Computed values

| formula | symmetry | case | functional | change of the net moment by a vacancy [μB] |
|---|---|---|---|---|
| HfY$_{4}$N$_{5}$ | I4, #79 | neutral nitrogen vacancy | DFT (r2SCAN) | 0.00 |
| CsSb$_{2}$S$_{4}$ | P$\bar{1}$, #2 | neutral sulfur vacancy | r²SCAN+rVV10 | 0.00 |
| cinnabar-type HgSe | P3221 | neutral Hg vacancy | r²SCAN+rVV10 | 0.00 |
| Zr$_{3}$ScN$_{4}$ | Pm$\bar{3}$m, #221 | neutral nitrogen vacancy | DFT (r2SCAN) | 0.00 |
| Ir$_{2}$Ba$_{4}$O$_{9}$ | P321, #150 | neutral oxygen vacancy | DFT (r2SCAN) | 1.07 |
| ZnMg$_{2}$Te$_{3}$ | Cc, #9 | neutral magnesium vacancy | r²SCAN+rVV10 | 0.00 |
| NaAuIn2 | Cmcm | neutral Au vacancy | DFT (r2SCAN) | 0.00 |
| Nb$_{4}$Tl$_{4}$O$_{13}$ | Pmma, #51 | neutral oxygen vacancy | DFT (r2SCAN) | 0.00 |
| Al$_{3}$Ba$_{3}$N$_{5}$ | P$\bar{1}$, #2 | neutral nitrogen vacancy | DFT (r2SCAN) | 1 |
| ordered Cd$_{0.25}$Zn$_{0.75}$Te | P$\bar{4}$m2, #115 | neutral tellurium vacancy | r²SCAN+rVV10 | 0.00 |
| defect chalcopyrite mercury gallium selenide | - | neutral selenium vacancy | r²SCAN+rVV10 | 0.00 |
| BiGeTe$_{3}$ | R$\bar{3}$, #148 | neutral germanium vacancy | r²SCAN+rVV10 | 0.00 |
| VIn$_{3}$O$_{6}$ | Ia$\bar{3}$, #206 | neutral vanadium vacancy | r²SCAN+U | 1 |
| Zn$_{3}$Ag$_{2}$Ca | P6/mmm, #191 | neutral calcium vacancy | DFT (r2SCAN) | 0.00 |
| AgIrS2 | P21/m | neutral S vacancy | DFT (r2SCAN) | 0.00 |
| alpha-germanium monotelluride | - | neutral germanium vacancy | r²SCAN+rVV10 | 0.00 |